| Crystal | Symmetry | System | Functional | Remark | Result |
|---|---|---|---|---|---|
| clean α-Al2O3(0001) surface | - | O atom (bonded to H and C, and to Al of the surface) of intact adsorbed iPrOH, coverage 0.73 per nm² | PBEsol ΔSCF on r²SCAN+rVV10 geometries | - | oxygen 1s ionisation energy referred to the adsorbate-free surface's vacuum level after calibration against a single measured line 539.78 eV; ΔBE(O 1s) vs. the substrate peak 4.32 eV |
| Si(100)-2×1 surface saturated with H–Si–Si–NH2 dimers, all oriented the same way within a row | - | intact adsorbed HfCl4, coverage 0.85 per nm² | r²SCAN on r²SCAN+rVV10 geometries | - | vacuum level (VL) shift due to the adsorbate, referenced to the adsorbate-free surface 1.43 eV |
| AlH2(acac) adsorbed on Al-terminated RuAl(100) | - | acac: acetylacetonate | r²SCAN+rVV10//rev-vdW-DF2 | the same calculation in rev-vdW-DF2 missed its lab check on binding energies | adsorption Gibbs free energy ΔG_ads(T, p) at T = 200 °C and p = 10 Pa, harmonic approximation -1.47 eV; adsorption Gibbs free energy ΔG_ads(T, p) at T = 300 °C and p = 10 Pa, harmonic approximation -1.13 eV; adsorption Gibbs free energy ΔG_ads(T, p) at T = 400 °C and p = 10 Pa, harmonic approximation -0.80 eV |
| amorphous InGaZnO4 | - | In atom (bonded to 5 O; 3.89 Å from the defect) at an O vacancy holding one H (charge +1; as H on metal; the missing O was bonded to 1 Ga and 3 Zn; nearest metals Zn at 1.8 Å, Zn at 1.9 Å, Zn at 2.6 Å, Ga at 3.0 Å and In at 3.4 Å) | LAK on r²SCAN geometries | such values missed their lab check, which had only other elements; a learned potential made the glass | QCC C_Q for In-115 258 MHz |
| O_i in a-In2O3 | - | at a site where it rests at charge 0 as a peroxide ion, with O bonded to In at 2.20 Å, In at 2.49 Å, In at 2.58 Å, In at 2.65 Å, and O bonded to In at 2.21 Å, In at 2.27 Å, In at 2.31 Å, Fermi level at the conduction band minimum, against ½O2 | DD-PBE0 | a learned potential made the glass; not checked against measurements, and a related check on crystals missed; a single hole may be bound too weakly; one site in one model | energy of formation for charge state -1 1.04 eV |
| SiF4 adsorbate on the (101) surface of α-cristobalite SiO2 bearing 2.4 Me3SiO– and 2.4 OH groups per nm² | - | coverage 0.61 per nm², intact | r²SCAN+rVV10 | one of several forms of this termination; at best metastable, as a reacted form is lower in r2SCAN+rVV10 | surface deformation energy 0.06 eV; adsorbate deformation energy 0.02 eV; interaction energy of the deformed adsorbate and surface -0.52 eV; ΔEc,nl on adsorption (nonlocal dispersion term) -0.30 eV; change in zero-point energy upon adsorption 0.02 eV; maximum harmonic frequency of the adsorbate 1029 cm^-1 |
| polar orthorhombic Pca2₁ HfO2 with La on an Hf site paired with a vacant O site at the 180° domain wall on (110) | - | with the tetragonal pattern reversed and the polar layers in register, charge +1, defect at (0, 0, 0) and (0.25, -0.25, 0.25) of the non-polar parent's cell, 3-fold O site, one defect per 73 Å² of wall, wall moving with oxygen crossing the cation plane | HSE06 on r²SCAN+rVV10 geometries | not checked against measurements; depends on the cell's width | domain-wall motion barrier without the defect, for the same wall area 0.308 eV |
| surface-bound Ta(C2H4)Cl4 on aluminum-terminated Al3Ta(110) | - | - | rev-vdW-DF2 | this method missed its lab check | formation energy ΔEf with respect to solid tantalum and gaseous CH4, HCl and H2 -3.48 eV |
| clean TiN(100) | - | reaction [C4H9O3P]H* + Hf(NMe2)4 → [C4H9O3P]Hf(NMe2)3* + HNMe2 (Hf(NMe2)4 = tetrakis(dimethylamido)hafnium) at a full inhibitor layer of butylphosphonic acid (bound by BuPO3H2 → PC4H10O3* + ½ H2; 5.6 per nm²), less one molecule per cell,, 1.78 nm² cell | optB88-vdW//r²SCAN+rVV10 | not checked against measurements; an unconfirmed saddle | transition-state energy referenced to the reactants at infinite separation 0.91 eV; Ea from the adsorbed state 1.72 eV |
| EtI adsorbed on Si0.5Ge0.5(100)-(2×1), with one H on each dimer atom | - | coverage 0.82 per nm², intact | r²SCAN+rVV10 | one random arrangement of the alloy | q_ads (Bader, net) 0.01 e; vacuum-level change caused by the adsorbate -0.28 eV |
| Si-N bond breaking by H3PO4(aq) in SiCN modeled as a Si(NH2)3-N(CH3)2 cluster | - | 3 further explicit waters, etchant at 1 mol/L, associative path | ωB97M-V/SMD//B3LYP-D4 | this method missed its lab check; probably overstates the barrier, as another protonated group would leave first; ωB97M-V's Si-N barriers are far below those from measured etch rates | gas-phase electronic contribution to the activation free energy at 25 °C 66.8 kJ mol⁻¹; continuum solvation contribution to ΔG‡ at 25 °C -7.9 kJ mol⁻¹; ZPE part of the Gibbs barrier (25 °C) -8.6 kJ mol⁻¹; thermal enthalpy contribution to ΔG‡ at 25 °C 0.4 kJ mol⁻¹; entropic component of the activation free energy (−TΔS, 25 °C) -2.3 kJ mol⁻¹ |
| the aqueous cleavage of the Si-O bond of Si(OPO(OH)2)(OSiH3)2-OSiH3 (a cluster model of SiO2) by water (helped by H3PO4) | - | 3 further explicit waters, etchant at 1 mol/L, associative path | PBE0-D3(BJ)/SMD//B3LYP-D4 | this method missed its lab check | Gibbs free energy of activation ΔG‡ at 25 °C for the greatest climb from the reactants or any previously reached minimum 55.2 kJ mol⁻¹; decadic logarithm of the Eyring–Polanyi rate per bond in s⁻¹ at 25 °C with etchant at 1 mol dm⁻³ 3.1 |
| dissociation of CHC(CH)N* into CHCCH* and N* on the Si-terminated CoSi2(111) surface precovered with 16.1 Si atoms/nm² | - | 1.12 nm² cell | r²SCAN+rVV10//rev-vdW-DF2 | the same calculation in rev-vdW-DF2 missed its lab check on clean surfaces' barriers; the surface itself rearranges; the products may have a lower form, or attract | reverse barrier referenced to the products adsorbed separately 1.29 eV |
| wurtzite AlN with 16.7% Mg and 16.7% Zr on the cation sublattice | - | (0001) film at +3% biaxial strain, one quasi-random Al32Mg8Zr8N48 cell | r2SCAN | not checked against measurements | clamped static relative permittivity perpendicular to the c axis 9.96; static dielectric tensor component ε33 at fixed strain 15.18 |
| gas-phase dissociative ionization e⁻ + GeCpMe3 → GeCpMe2⁺ + CH3 + 2 e⁻ | - | - | B2GP-PLYP-D3(BJ)//ωB97X-D3(BJ) | not checked against measurements | thermochemical reaction threshold ΔE(0 K) 9.05 eV |
| gas-phase reaction Mo(NtBu)2H(StBu) → Mo(NtBu)2 + tBuSH | - | - | ωB97M-V//PBE0-D3(BJ) | not checked against measurements; the saddle lies below the separated products; spin-contaminated; the products need a change of spin | one-step enthalpic barrier at 298 K 189.5 kJ mol⁻¹; one-step Gibbs energy of the transition state relative to the reactants at 298 K and 1 bar 184 kJ mol⁻¹; one-step Gibbs energy of the transition state relative to the reactants at 500 K and 1 bar 182 kJ mol⁻¹; one-step Gibbs energy of the transition state relative to the reactants at 700 K and 1 bar 180 kJ mol⁻¹ |
| SiC | P63mc, No. 186 | substitutional S on the C site at the (3,1) single Shockley stacking fault on the (0001) plane, 4H polytype, Zhdanov numbers counted towards the Si face, charge 0, relative to its hexagonal site in the bulk | r²SCAN (VASP) | not checked against measurements; a lower structure may be missing | site energy at 0.9 Å from the fault center toward the cation face (cubic stacking) -0.071 eV; site energy at 1.6 Å from the fault center toward the anion face (cubic stacking) -0.410 eV; relative energy of the site with local hexagonal stacking 3.5 Å from the fault midplane on the cation-face side 0.054 eV; relative energy of the site in a hexagonally stacked layer 4.1 Å from the fault centre towards the anion-terminated face -0.170 eV; site energy at 13.5 Å from the fault center toward the cation face (cubic stacking) 0.190 eV |
| polar orthorhombic (Pca21) HfO2 | - | (101) film at +2% biaxial strain | r²SCAN+rVV10 | - | cell volume per cation 33.87 Å^3; average anion off-centering along the polar direction, relative to the fluorite sites 0.268 Å; mean in-plane stress (tensile positive) 7.4 GPa |
| ZrO2 with the monoclinic P21/c structure, Y acceptors on 6.25% of the cation sublattice, O-site vacancies (1.56%) providing charge compensation | - | clamped to the polar phase's (001) plane at -3% biaxial strain, in its own lowest orientation, one quasi-random Zr30Y2O63 cell | r2SCAN | not checked against measurements | ΔE vs. polar Pca21 film -25.7 meV per formula unit |
| NH3 on a-Si3N4 with 4.3 NH2 and 4.3 NH per nm² | - | coverage 0.86 per nm², intact | rev-vdW-DF2//r²SCAN+rVV10 | not checked against measurements; one small patch, and a learned potential made the glass; the surface is metastable, as it has a lower form | adsorption energy (negative if bound) -0.54 eV |
| C | P63/mmc | graphitic structure, in shear on (0001) along [1-100], other stresses relaxed | r²SCAN+rVV10 | - | d_min(C–C) at peak stress (neighbor pairs of the unstrained lattice) 1.42 Å; d_max(C–C) at peak stress over the neighbour pairs of the undeformed lattice 1.42 Å |
| the reaction HfNCl2* + H* → HfNCl* + HCl* on Hf/N-terminated HfN(100) | - | - | harmonic transition-state theory on r²SCAN+rVV10//rev-vdW-DF2 | the same calculation in rev-vdW-DF2 missed its lab check on barriers; the program warned about an electronic state; freeing the products takes more than this barrier; a much lower path may exist; only an estimate, as no saddle converged; a reactant or product has no intact minimum | log10 of the forward rate coefficient in s⁻¹ per surface site at 200 °C, for unit coverages of the reactants -21.6; log10 of the forward rate coefficient in s⁻¹ per surface site at 300 °C, for unit coverages of the reactants -15.5; log10 of the forward rate coefficient in s⁻¹ per surface site at 400 °C, for unit coverages of the reactants -11.1 |
| perovskite CaZrO3 | - | (001) film at +1% biaxial strain, space group P21/m | HSE06 on r²SCAN+rVV10 geometries | not checked against measurements | theoretical band gap 5.66 eV |
| oxygen vacancy near the interface between amorphous Al2O3 and ZnO(11-20) | - | 0.5 Å into the amorphous Al2O3 from interface 1, total charge +1, reaction: H in the O vacancy → the vacancy + H on a nearby anion | HSE06 + transition-state theory with a kT/h prefactor | one path at one site in one model; not checked against measurements | log10 kf (kf in s⁻¹, ZPE-corrected) at 125 °C -19.7; log10 kf (kf in s⁻¹, ZPE-corrected) at 400 °C -6.2; common logarithm of the zero-point-corrected back-reaction rate in s⁻¹ at 125 °C 5.8; common logarithm of the zero-point-corrected back-reaction rate in s⁻¹ at 400 °C 8.9 |